AlB2N3 (Cmc21, no. 36), +2% equibiaxial strain in (001)
functional: r2SCAN
remark: without LO-TO splitting
highest optical phonon frequency at Γ: 1084 1/cm

S4SnZn2 (I-4, no. 82)
functional: HSE06
calculated minimum direct band gap: 2.627 eV
harmonic average of the effective mass of holes over crystal directions: 0.506 m_e
G_H: 24.65 GPa
polycrystalline Young's modulus (Hill): 61.48 GPa
C11: 60.51 GPa
C12: 35.89 GPa

SbScSnTe4 (R3m, no. 160)
functional: r2SCAN
calculated E_g: 0.47 eV

GaLaSe2 (Pmc21, no. 26)
functional: r2SCAN
harmonic average of the effective mass of holes over crystal directions: 0.410 m_e